Computed values

## bixbyite diindium trioxide in Ia-3, Ni incorporated on the In sublattice, charge -1, spin 1, on the In site with 6 O at a mean 2.18 Å, about S6 symmetry, nucleus: In with 6 O at 2.15 to 2.23 Å, 3.3 Å from the atom with the most spin, mean of 6 alike
r2SCAN on HSE06 geometries results
¹¹⁵In nuclear quadrupole coupling constant: -94.8 MHz
Voronoi spin population of the atom: 0.000 electrons

## substrate-free 1L 2H-WS2 with one Co adatom
HSE06 results
remark: such values missed their lab check
trap level E_t − E_v (+/0): 1.62 eV
trap depth E_c − E_t (+/0): 0.75 eV
(+1/0) charge transition level relative to the vacuum level: -4.50 eV
trap level E_t − E_v (0/-): 2.66 eV
trap depth E_c − E_t (0/-): -0.30 eV
(0/-1) charge transition level relative to the vacuum level: -3.46 eV

## S atom at the Mo/Ta coincidence interface with Mo(110) ∥ bcc Ta(110), one solute atom per 0.63 nm², matched at 9:8 surface cells, rotated by 19.5°, Ta strained by 1.1% and 1.1%
RPBE results
remark: the same calculation in r2SCAN missed its lab check; an idealized interface, with no sites tried inside the Ta; an atom of the conductor has entered the other material
Rice-Wang ΔW_sep per solute, solute retained on the cleaved Ta surface (< 0 embrittling): -3.64 eV

## diamond cubic Si in Fd-3m, C on Si's site next to Pt on Si's site, charge -1, spin 1/2, about Cs symmetry, nucleus: Pt with 1 C at 2.19 Å and 3 Si at 2.34 to 2.40 Å, part of the defect and with the most spin
HSE06 results
remark: transition-metal guests' couplings missed their lab check; much of the isotropic part may be the PAW potential's error; the orbital term is left out, and may be large
smallest-magnitude principal value of the ¹⁹⁵Pt hyperfine tensor: 205 MHz
principal component of A(¹⁹⁵Pt) with the middle absolute value: -492 MHz
principal component of A(¹⁹⁵Pt) with the largest absolute value: -578 MHz
core-polarization part of the isotropic ¹⁹⁵Pt hyperfine coupling: -212 MHz

## gaseous Zn(tBu), name: (tert-butyl)zinc
B2GP-PLYP-D3(BJ)//ωB97X-D3(BJ) results
remark: not checked against measurements
vertical ionisation energy (VIE): 6.66 eV
adiabatic ionization energy: 6.53 eV
electron affinity (vertical): 0.75 eV
adiabatic electron affinity: 0.83 eV
vertical electron detachment energy of the anion: 0.90 eV

## amorphous InGaZnO4 (cooled at 270 K/ps), O atom (bonded to 3 In and 1 Ga; 3.78 Å from the defect) at interstitial H (charge +1; as a hydroxyl; nearest metals Ga at 2.3 Å, Zn at 2.5 Å, Zn at 2.7 Å, In at 2.8 Å and In at 3.5 Å)
r2SCAN results
remark: such values missed their lab check; a learned potential made the glass; includes a lasting rearrangement of the glass
NQCC C_Q for ¹⁷O: 2.59 MHz
η (EFG): 0.76

## hafnium zirconate in Pc, Co incorporated on the Hf sublattice, net spin 4 μB at charge +1 and 5 μB at charge 0, in a metastable form at charge +1
r2SCAN results
remark: the same atoms are lower as another defect; may be a broken-symmetry spin state; a lower electronic state was found; the spin is unsure; the host also self-traps holes; such energies were too low in their lab check
vertical absorption energy for exciting a valence band electron to the defect at charge +1: 1.17 eV

## amorphous In-Ga-Zn oxide (In:Ga:Zn = 2:1:2), O atom (bonded to 1 In, 1 Ga and 1 Zn; 2.64 Å from the defect) at an O vacancy holding one H (charge -1; as H on metal; the missing O was bonded to 2 Ga and 1 Zn; nearest metals Zn at 1.7 Å, Ga at 1.8 Å, Ga at 2.6 Å, Zn at 2.9 Å and In at 3.2 Å)
r2SCAN results
remark: not checked against measurements; a learned potential made the glass; it may ionize in a larger cell; metals trap two of the electrons, and in HSE06 such forms are almost never as stable as charge +1; includes a lasting rearrangement of the glass; without the cell's charged background, about 0.2 eV higher per unit of positive charge; with the core hole its sign may differ
O 1s XPS binding energy shift (initial-state approximation) referenced to the mean of all O sites in the defect-free film: -0.04 eV
O 1s binding energy shift in the initial-state approximation, relative to the same atom without the defect: 0.00 eV